Computed values

According to rev-vdW-DF2, the band of the O-H stretch of hydrogen-bonded OH bonded to Si (the higher in wavenumber of 2 such; one mode per cell) at the reacting site before the step O-H* + SiMe3(NMe2) → O-SiMe3* + HNMe2 on α-quartz SiO2(0001), geminal silanol density 9.7 nm⁻² (supercell cross-section 1.4 nm²) (remark: not checked against measurements) has an I_IR per cell (E ⊥ surface) of 0.0 km/mol.